[r2SCAN] olivine-type GaYCaO4: specific heat at constant volume at 298 K = 0.523 J/(g K)